Calculated properties

Task: estimate the PBEsol ΔSCF on r²SCAN+rVV10 geometries result for a surface Ru atom (bonded to 9 Ru, and to O of the adsorbate; level with the adsorbate-free surface's top heavy atom; one of 2 alike) beside intact adsorbed acetone on bare (0001)-oriented ruthenium surface (θ = 0.99 nm⁻²).
Answer: Ru 3d5/2 core-level binding energy (CLBE, Fermi-level reference, aligned to one measured peak) 279.75 eV and ruthenium 3d5/2 core-electron binding energy shift (ΔCEBE) from the same level in the substrate -0.24 eV